At the r2SCAN meta-GGA level, Zr3Pd12Ag [P4/mmm] shows an incompressibility of 173 GPa.

According to r2SCAN+rVV10, triclinic C₉H₁₈N₄O₂ [P1̄] has a C 2p orbital occupancy per atom of 2.7, a normalized first moment of the occupied C 2p projected density of states about the VBM of -5.51 eV, a H 1s orbital occupancy per atom of 0.7, a normalized first moment of the occupied H 1s projected density of states about the VBM of -5.69 eV, an O 2p orbital occupancy per atom of 4.7 and a normalized first moment of the occupied O 2p projected density of states about the VBM of -3.27 eV.

At the r2SCAN meta-GGA level, Nd2ReC2 [Pnma] shows an absorptive part of the interband relative permittivity at 3 eV of 10 and an absorptive part of the interband relative permittivity at 5 eV of 7.8.

According to r2SCAN shifted to the HSE06 gap, triclinic WDyO₄Br [P1̄] (remark: 4f levels left out) has an E_onset (direct absorption, α = 1/μm) of 4.63 eV, a calculated absorption onset relative to the band gap of 0.93 eV, an E_onset (direct absorption, α = 10/μm) of 5.21 eV, a direct optical absorption coefficient α at λ = 589 nm of 0.00 per μm and a maximum theoretical PV efficiency for a 0.5-micrometer-thick absorber (direct absorption only) of 0.0 %.

At the r2SCAN meta-GGA level, monoclinic Ag₂RhY₈ [C2/m] shows an Y 4d PDOS at EF (states/eV/Y atom) of 0.72, a Rh 4d PDOS at EF (states/eV/Rh atom) of 0.25 and an Ag 4d PDOS at EF (states/eV/Ag atom) of 0.045.

According to r2SCAN+U+rVV10, cubic CoHgCs₂Cl₆ [Fm3̄m] has an average volume per atom of 27 A^3/atom.

According to r2SCAN+rVV10, monoclinic HgTlSbS₃ [P2₁/m] has a normalized first moment of the occupied Sb 5s projected density of states about the VBM of -8.24 eV, a Sb 5p orbital occupancy per atom of 2.4, a S 3p orbital occupancy per atom of 4.7 and a normalized first moment of the occupied S 3p projected density of states about the VBM of -2.56 eV.

At the r2SCAN meta-GGA level, Yb7Ni4InGe12 [P4/m] shows a Ge 4p orbital occupancy per atom of 2.7 and a mean energy of the filled germanium 4p states measured from the Fermi level of -3.08 eV.

According to r2SCAN+rVV10 shifted to the HSE06 gap, Cs3Ca2InCl9 [P-3m1] has an ordinary-ray index of refraction at a wavelength of 589 nm of 1.76 and a RI at 589 nm (along c) of 1.78.

According to r2SCAN meta-GGA, cubic Ga₅Cs₈H₁₅ [Fd3̄] has a H 1s orbital occupancy per atom of 1.3 and a normalized first moment of the occupied H 1s projected density of states about the VBM of -2.49 eV.

According to r2SCAN meta-GGA, trigonal ZnFe₂ [P3̄m1] has a 450 nm reflectance of 54 %, a 550 nm reflectance of 52 %, a 633 nm reflectance of 53 % and a 650 nm reflectance of 54 %.

According to r2SCAN+rVV10, orthorhombic PdSr₃ [Cmcm] has a single-crystal elastic constant C44 of 6.9 GPa, a single-crystal elastic constant C55 of 14.0 GPa and a single-crystal elastic constant C66 of 12.9 GPa.

At the r2SCAN meta-GGA level, tetragonal Co₂MgY₂ [P4/mbm] shows a ΔEf of -0.1 eV per atom.

At the r2SCAN meta-GGA level, monoclinic Mg₂BiO₄ [C2/m] shows a plasma energy of 1.75 eV, a √⟨v_F²⟩ of 3.09 ×10⁵ m/s, a product of resistivity and mean free path of 50.3 ×10⁻¹⁶ Ω m², a minimum plasma energy ħω_p of 0.42 eV, a largest principal value of ωp of 2.84 eV and a ρλ along the most favorable axis of 19.1 ×10⁻¹⁶ Ω m².

According to r2SCAN meta-GGA, orthorhombic Zn₅RhLa₆ [Immm] has a D(EF) of 0.69 per eV per atom.

According to r2SCAN meta-GGA, LaMgGa6 [Pmm2] has an absorptive part of the interband relative permittivity at 3 eV of 16 and an absorptive part of the interband relative permittivity at 5 eV of 5.0.

According to r2SCAN+U, trigonal IrNiAsO₆ [P3̄1c] has a Bader volume averaged over Ni sites of 9.2 Å³, a Bader volume averaged over Ir sites of 11.3 Å³, a Bader volume averaged over As sites of 6.0 Å³ and a Bader volume averaged over O sites of 11.0 Å³.

According to r2SCAN+U, trigonal NpTlCsF₆ [P312] has a magnetisation μ0M of 0.15 T.

At the r2SCAN meta-GGA level, tetragonal In₂Co₃Mg [P4/mmm] shows a largest sphere-integrated spin magnetic moment of 1.54 μ_B.

According to HSE06 hybrid DFT, monoclinic MnCaP₄O₁₂ [C2/c] has a calculated energy gap of 6.0 eV.

According to r2SCAN meta-GGA, CaTiIr [P4/nmm] has a Bader volume averaged over Ca sites of 15.8 Å³, a Bader volume averaged over Ti sites of 11.0 Å³ and a Bader volume averaged over Ir sites of 39.6 Å³.

According to r2SCAN meta-GGA, orthorhombic Nb₂CaF₁₁ [Ibam] has an average volume per atom of 14 A^3/atom.

At the r2SCAN+rVV10 level, tetragonal ordered Hg₀.₇₅Zn₀.₂₅Se [I4̄2m] shows a bulk-to-shear modulus ratio of 3.57, a speed of sound (longitudinal) of 3.18 km s⁻¹, a sound velocity vT (shear mode) of 1.44 km s⁻¹, a mean acoustic wave velocity of 1.62 km s⁻¹, a T_Debye of 161 K and a minimum lattice thermal conductivity of 0.37 W/mK.

At the r2SCAN shifted to the HSE06 gap with spin–orbit coupling level, orthorhombic UMgB₂O₇ [Pbcm] shows an E_onset (direct absorption, α = 1/μm) of 4.15 eV, a calculated absorption onset relative to the band gap of 0.10 eV, an E_onset (direct absorption, α = 10/μm) of 4.63 eV, a direct optical absorption coefficient α at λ = 589 nm of 0.00 per μm and a maximum theoretical PV efficiency for a 0.5-micrometer-thick absorber (direct absorption only) of 0.0 %.